DFT results

Task: estimate the r2SCAN meta-GGA result for Pb4SnS3TeSe (space group Imm2, orthorhombic) (remark: doubtful: the cell and its end members may not have kept one structure).
Answer: enthalpy of mixing ΔH_mix from the Imm2 end members Pb4SnS3Se2 and Pb4SnS3Te2 0.451 meV per atom